Computed values

1. K₂NaAg₃C₆N₆ (P3̄1m, trigonal), neutral Ag interstitial, 54-atom simulation cell: PBEsol greatest distance moved by any host atom 0.471 Å
2. InAl₃P₄ (Pm, monoclinic), neutral H at an interstitial site, 32-atom simulation cell: r2SCAN greatest distance moved by any host atom 0.288 Å